First-principles data

arsenic–gold neutral-atom pair in isolation, lowest of the calculated electronic states | scalar-relativistic r²SCAN | HOMO eigenvalue at an interatomic distance of 1.4 Å: -5.35 eV | HOMO eigenvalue at an interatomic distance of 1.5 Å: -5.31 eV | HOMO eigenvalue at an interatomic distance of 1.6 Å: -5.30 eV | HOMO eigenvalue at an interatomic distance of 1.8 Å: -5.36 eV | HOMO eigenvalue at an interatomic distance of 2 Å: -5.50 eV | HOMO eigenvalue at an interatomic distance of 2.2 Å: -5.66 eV
Ca-Si co-doped wurtzite GaN with 4.17% Ca and 4.17% Si on the cation sites, no applied stress, one SQS realization with cell contents Ga44Ca2Si2N48 | DFT (LDA) (remark: not checked against measurements) | c-axis longitudinal speed of sound under open-circuit conditions: 8.03 km/s
zinc-blende InP, Ir at the In position (Ir_In), total magnetization (μB): 0 for q = +2, 1 for q = +1 | DD-r²SCAN + one-dimensional multiphonon theory with HSE06 coupling (remark: such values missed their lab check badly, and real capture can be far faster) | σp (direct multiphonon, 300 K, q = +1): 5e-16 cm²
P at the Σ9 (114)[1-10] symmetric tilt grain boundary in fcc Rh, one solute atom per 1.23 nm² | DFT (PBEsol) (remark: only its sign in r2SCAN was checked against measurements; the fracture surfaces are metastable) | change in Griffith work of interfacial separation per solute atom (Rice-Wang, negative if embrittling), solute at the energetically preferred site on either fracture surface: -1.71 eV
vacuum-separated ZrO2 (210) slab containing 3 cation planes and constructed from the antipolar orthorhombic structure (space group Pbca), indices in the a, b, c = 10.1, 5.3, 5.1 Å setting, adsorbate-free | r²SCAN+rVV10 (remark: not checked against measurements; it may have no barrier to the lower form; only metastable) | avg. cation Bader charge, cation layer no. 1 from higher-vacuum-level surface: 2.59 e | avg. cation Bader charge, cation layer no. 2 from higher-vacuum-level surface: 2.63 e | avg. cation Bader charge, cation layer no. 3 from higher-vacuum-level surface: 2.59 e
monoclinic HfO2, Os at the Hf position (Os_Hf), total magnetization (μB): 1 for q = +3, 2 for q = +2 | HISS (remark: such values missed their lab check) | emission FWHM at 0 K for electron capture in charge state +3: 0.52 eV
SiGe (F-43m) with Al on 6.25% of the Ge sites (1.5×10²¹ cm⁻³), ordered alloy, periodic array of neutral dopants, at the undoped r2SCAN lattice, no spin-orbit coupling | LAK on r²SCAN geometries (remark: not checked against measurements) | EV − EF (undoped host with the same number of holes in jellium): 0.440 eV
the reaction Ta(NH3)Cp(CO)* → Ta(NH2)Cp(CO)* + H* on N-terminated ε-TaN(10-11) | optB88-vdW//rev-vdW-DF2 (remark: the same calculation in rev-vdW-DF2 missed its lab check; the barrier may be far too high, as the path may not begin at the reactant's lowest pose) | activation energy (Ea) relative to the adsorbed reactant state: 0.88 eV